Calculated properties

Sn2WMoS8 (P3m1), -1.5% uniaxial strain parallel to [1-100] by r²SCAN+D3(BJ) → uniaxial tensile stress (negative in compression) -2.967 GPa
C10H18Br2N4S2Sn (P-1), +2.4% uniaxial strain along [010] by PET-MAD-S 1.6+D3(BJ) (machine-learned potential) → uniaxial tensile stress (negative in compression) 0.396 GPa
CoNiAgCu (Pmm2), +1% uniaxial strain parallel to [001] by DFT-r2SCAN → uniaxial tensile stress (negative in compression) 1.576 GPa
Lu3ScSb4 (Pm-3m), +3% uniaxial strain parallel to [111] by r²SCAN+rVV10 → uniaxial tensile stress (negative in compression) 2.139 GPa
Co6PtPd (P4/mmm), +3.6% uniaxial strain parallel to [110] by EAM (force field) → uniaxial tensile stress (negative in compression) 4.620 GPa
Mo3WTe8 (Imm2), -2.4% uniaxial strain along [100] by rev-vdW-DF2 → uniaxial tensile stress (negative in compression) -3.184 GPa
AgCu2BiF8 (I-4), -3.6% uniaxial strain parallel to [110] by DFT-r2SCAN (remark: doubtful) → uniaxial tensile stress (negative in compression) -2.954 GPa
POI3 (Pmn21), +0.5% uniaxial strain parallel to [001] by PBEsol+D3 (remark: doubtful: it relaxed to a cell whose proportions differ from the given one's by over 8%) → uniaxial tensile stress (negative in compression) 0.055 GPa
W3Au (Pm-3n), -1.6% uniaxial strain parallel to [111] by DFT-PBEsol → uniaxial tensile stress (negative in compression) -1.781 GPa
FeIr3 (Pm-3m), +0.8% uniaxial strain parallel to [001] by DFT-PBEsol → uniaxial tensile stress (negative in compression) 2.859 GPa
Ba4Hf3O10 (I4/mmm), -3% uniaxial strain along [001] by DFT-r2SCAN → uniaxial tensile stress (negative in compression) -7.838 GPa
MnFe4Al3 (P4/mmm), [001] axis strained by +2%, remaining dimensions unchanged by DFT (LDA) → uniaxial tensile stress (negative in compression) 6.172 GPa